With PBE+D3(BJ), we obtain for a sheet of ZrTe2 (P-3m1) (3 layers) a work function of 4.90 eV.